Calculated properties

When a vacancy of C next to a vacancy of Si in 4H-SiC [P63mc] (4H polytype, charge 0, spin 1, on the hexagonal site of Si and the quasi-cubic site of C, about Cs symmetry) is calculated with DD-PBE0 on HSE06 geometries (remark: such values missed their lab check; the ground state is unsure; not corrected for spin contamination; values under 150 MHz may be the supercell's), the zero-field splitting D (spin-spin part only) is 1787 MHz and the size of the zero-field splitting E (spin-spin part only) is 56 MHz.
When substitutional fluorine in C [Fd$\bar{3}$m] (q = -1, S = 1, approx. C3v) is calculated with DD-PBE0 on HSE06 geometries (remark: such values missed their lab check; not corrected for spin contamination), the zero-field splitting D (spin-spin part only) is 3173 MHz and the size of the zero-field splitting E (spin-spin part only) is 0.00 MHz.